Simulation summary

orthorhombic AuCa$_5$ (space group Pnma) / r2SCAN / maximum ρλ over the transport axes: 31.2 ×10⁻¹⁶ Ω m²
monoclinic Pd$_4$TaV (space group C2/m) / r2SCAN / maximum ρλ over the transport axes: 27.8 ×10⁻¹⁶ Ω m²
Sc4Co2RuSn (space group R-3m) / r2SCAN / maximum ρλ over the transport axes: 344 ×10⁻¹⁶ Ω m²
rhombohedral B$_6$BaCo$_{12}$ (space group R$\bar{3}$m) / r2SCAN / maximum ρλ over the transport axes: 30.1 ×10⁻¹⁶ Ω m² / transport spin polarisation: 78 %
hexagonal AlAuHf$_4$N$_2$ (space group P$\bar{6}$m2) / r2SCAN / maximum ρλ over the transport axes: 55.8 ×10⁻¹⁶ Ω m²
hexagonal AuScSi (space group P$\bar{6}$m2) / r2SCAN / maximum ρλ over the transport axes: 121 ×10⁻¹⁶ Ω m²
monoclinic FMn$_6$O$_{11}$ (space group C2) / r²SCAN+U / maximum ρλ over the transport axes: 92.6 ×10⁻¹⁶ Ω m²
monoclinic InLi$_2$MnS$_4$ (space group P2/m) / r2SCAN / maximum ρλ over the transport axes: 78.0 ×10⁻¹⁶ Ω m² / transport spin polarisation: 100 %
Zr2CuIn3 (space group Cm) / r2SCAN / maximum ρλ over the transport axes: 59.2 ×10⁻¹⁶ Ω m²
orthorhombic Ca$_2$In$_3$Sn$_3$ (space group Pmmm) / r2SCAN / maximum ρλ over the transport axes: 12.3 ×10⁻¹⁶ Ω m²
tetragonal AsO$_6$Pd$_2$ (space group P4$_2$/mnm) / r2SCAN / maximum ρλ over the transport axes: 57.9 ×10⁻¹⁶ Ω m²
Ta2Nb5Pt (space group I4/mmm) / r2SCAN / maximum ρλ over the transport axes: 16.1 ×10⁻¹⁶ Ω m²